{"compound": "rhombohedral ordered GeS0.75Te0.25", "space_group": "R-3m", "method": "r2SCAN meta-GGA", "calculated minimum direct band gap [eV]": 0.158}